At the r²SCAN level, VNi2Ru [No. 119] shows a site moments (V) of -0.36 μB and a site moments (Ru) of 0.39 μB.

At the r²SCAN level, Ba2BiPtO6 [No. 225] shows a site moments (Pt) of 0.20 μB and a site moments (O) of 0.05 μB.